Compound	Space group	Case	Functional	Result	expt.
CdZn3SiO6	R3m	-	DFT (LDA)	calculated band gap 0.35 eV	-
sphalerite zinc selenide	-	uniaxially strained by +3% along [001], zero transverse strain	hybrid DFT (HSE06)	calculated smallest direct gap 2.250 eV	unstrained ZnSe (cubic, F-43m): band gap = 2.67 eV (300 K)
SrLi2SiTe4	I222	-	DFT (r2SCAN)	volume 30.3 Å³ per atom	-
NaRhSe2	P-3m1	-	DFT (LDA)	calculated smallest direct gap 0.636 eV	-